With PBE, we obtain for a neutral N-site vacancy (V_N) in Nb3CN2 [P-6m2] (24-atom cell, from the pure elements) a formation energy E_f of 3.68 eV.
Calculations on a neutral Ge-site vacancy (V_Ge) in NiPdGeSi [P21/m] (32-atom cell, from the pure elements) with PET-OMat-S (machine-learned potential) yield a formation energy E_f of 1.20 eV.
Calculations on a neutral Nb vacancy in L12 NbZn3 [Pm-3m] (32-atom cell, Zn-rich) with PBEsol yield a formation energy E_f of 1.54 eV.
With PET-OMAD-S+D3(BJ) (machine-learned potential), we obtain for a neutral Ga vacancy (site 3 of 3) in InGa3Se3S [P3m1] (32-atom cell, from the pure elements) a formation energy E_f of 2.26 eV.
With r²SCAN, we obtain for a neutral Se-site vacancy (V_Se) in Cd3ZnSe4 [P-43m] (32-atom cell, from the pure elements) a formation energy E_f of 2.88 eV.
With vdW-DF2, we obtain for a neutral O-site vacancy (V_O) (site 2 of 2) in HInO2 [Pmn21] (32-atom cell, from the pure elements) (remark: doubtful: it includes the strain energy of another functional's geometry) a formation energy E_f of 4.01 eV.
With PBE+D3(BJ), we obtain for a neutral As-site vacancy (V_As) in Ga3PAsSb [Imm2] (30-atom cell, from the pure elements) (remark: doubtful: it includes the strain energy of another functional's geometry) a formation energy E_f of 2.96 eV.
Calculations on a neutral In-site vacancy (V_In) in Al3InN4 [P3m1] (32-atom cell, from the pure elements) with PBE+D3 (remark: doubtful: it includes the strain energy of another functional's geometry) yield a formation energy E_f of 5.00 eV.
With PBEsol, we obtain for a neutral Si-on-Ti antisite (site 1 of 3) in NbTi3Si4 [Pmmm] (32-atom cell, from the pure elements) a formation energy E_f of 1.30 eV.
With MACE-MPA-0 (machine-learned potential), we obtain for a neutral Zn-site vacancy (V_Zn) (site 2 of 3) in Zn3MgO4 [Pm] (32-atom cell, from the pure elements) a formation energy E_f of 4.31 eV.
Calculations on a neutral Zr-site vacancy (V_Zr) in rock-salt ZrC (32-atom cell, Zr-rich) with PBEsol (remark: doubtful: it includes the strain energy of another functional's geometry) yield a formation energy E_f of 9.44 eV.
With PET-MAD-S 1.6 (machine-learned potential), we obtain for a neutral Al vacancy in AlCu [R-3m] (32-atom cell, Al-rich) a formation energy E_f of 1.13 eV.
Calculations on a neutral Te-site vacancy (V_Te) in Zn2SeTe [R3m] (under +0.5% of biaxial strain in the (0001) plane ({111} on the underlying cubic axes), 28-atom cell, from the pure elements) with LDA yield a formation energy E_f of 3.08 eV.
Calculations on a neutral Al-on-As antisite (Al_As) (next to 4 Ga) in AlGa2As2Sb [P3m1] (24-atom cell, from the pure elements) with LDA (remark: doubtful) yield a formation energy E_f of 1.84 eV.
With r²SCAN, we obtain for a neutral Ge-on-C antisite (Ge_C) in Sn3CGe2 [P3m1] (24-atom cell, from the pure elements) a formation energy E_f of -2.66 eV.
With r²SCAN, we obtain for the neutral In self-interstitial (In_i) in In2AsSb [P3m1] (36-atom cell, from the pure elements) (remark: doubtful) a formation energy E_f of 1.50 eV.